First-principles data

- Sb in a dilute Ag–Sb alloy at 425 °C and −1.5 GPa: PBEsol (remark: positive pressure is hydrostatic tension) solute-vacancy binding energy 0.231 eV, exchange barrier 0.525 eV, attempt frequency 2.10 THz
- Sb in a dilute Cu–Sb alloy at 365 °C and −1.5 GPa: PBEsol (remark: positive pressure is hydrostatic tension) solute-vacancy binding energy 0.483 eV, attempt frequency 3.22 THz
- Sc in a dilute Rh–Sc alloy at 600 °C and −0.8 GPa: VASP (PBE) (remark: positive pressure is hydrostatic tension) solute-vacancy binding energy 0.105 eV, exchange barrier 0.614 eV, solute's relaxation volume 4.54 Å³, log10 of the solute's D in cm²/s -19.72
- Ga in a dilute Ag–Ga alloy at 380 °C and −1.5 GPa: VASP (PBE) (remark: positive pressure is hydrostatic tension) solute-vacancy binding energy 0.0820 eV, solute's relaxation volume -2.29 Å³, activation energy of the solute's diffusion 1.43 eV, log10 of the solute's D in cm²/s -13.12
- Pb in a dilute Ir–Pb alloy at 400 °C and −0.5 GPa: our DFT code (LDA) (remark: positive pressure is hydrostatic tension) solute-vacancy binding energy 0.669 eV, solute's relaxation volume 6.96 Å³, attempt frequency 2.07 THz, log10 of the solute's D in cm²/s -28.37
- Pb in Al at 145 °C: PBEsol solute-vacancy binding energy 0.390 eV, attempt frequency 1.54 THz
- Sn in a dilute Cu–Sn alloy at 250 °C and −1.5 GPa: our DFT code (LDA) (remark: positive pressure is hydrostatic tension) solute-vacancy binding energy 0.465 eV, solute's relaxation volume 10.2 Å³, activation energy of the solute's diffusion 1.86 eV, log10 of the solute's D in cm²/s -19.96